{"formula": "Al2AsGa2Sb3", "sg": "R3m, #160", "case": "+1% biaxial strain in the (11-20) plane, other dimensions held", "xc": "GGA-PBE", "avg. NN distance r_NN [angstrom]": 2.630, "minimum first-shell coordination distance d_min of Ga [angstrom]": 2.517, "maximum first-shell bond length around gallium [angstrom]": 2.703}
{"formula": "Cd4Pb4S7Se", "sg": "Cm, #8", "case": "+2.4% uniaxial strain along [001], other dimensions held", "xc": "GGA-PBEsol", "avg. NN distance r_NN [angstrom]": 2.623, "minimum first-shell coordination distance d_min of Pb [angstrom]": 2.780, "maximum first-shell bond length around lead [angstrom]": 3.371}
{"formula": "MoSe4Sn", "case": "two-dimensional crystal", "xc": "GGA-PBEsol", "avg. NN distance r_NN [angstrom]": 2.555, "thickness d from the bottommost to the topmost atom [angstrom]": 3.131, "unit-cell edge length a [angstrom]": 3.445, "cell parameter along the b axis [angstrom]": 6.828, "⟨d_NN⟩ (Mo site, 6-fold coordination) [angstrom]": 2.533}
{"formula": "SnSi3C2Ge2", "sg": "Pm", "case": "+3% shear strain between [001] and [010]", "xc": "GGA-PBE", "avg. NN distance r_NN [angstrom]": 2.088, "minimum first-shell coordination distance d_min of Sn [angstrom]": 2.321, "maximum first-shell bond length around tin [angstrom]": 2.321}